CaBe2Ge2-type SrPd2Sb2: calculated and measured properties

### Band gap
| source | value | notes |
|---|---|---|
| experiment | 0 eV | CaBe2Ge2 type, a metal, no gap |
| DFT (LDA) | 0.00 eV | calculated |
| LAK | 0.00 eV | calculated |
| DFT-PBE | 0.00 eV | calculated |
| HSEsol | 0.00 eV | calculated |
| DFT-r2SCAN | 0.00 eV | calculated |
| DFT-PBEsol | 0.00 eV | calculated |
| r²SCAN+SOC | 0.00 eV | calculated |
| r²SCAN+rVV10 | 0.00 eV | calculated |
| optB88-vdW | 0.00 eV | calculated |
| DFT-HSE06 | 0.00 eV | calculated |
| MS-B86bl | 0.00 eV | calculated |

### Lattice constant a
| source | value | notes |
|---|---|---|
| experiment | 4.649 Å | room-temperature form, CaBe2Ge2 type |
| DFT-r2SCAN | 4.676 Å | calculated |

### Lattice constant c
| source | value | notes |
|---|---|---|
| experiment | 10.629 Å | CaBe2Ge2 type, polycrystal, 298 K, 1.4 K superconducting phase (LSP), powder XRD |
| DFT-r2SCAN | 10.73 Å | calculated |